Zr3NiRhCuAl3 (P-6)
functional: r²SCAN
heat of formation: -0.71 eV/atom

Ca₃Mg₇Au₄ (C2/m, no. 12)
functional: r²SCAN
heat of formation: -0.54 eV/atom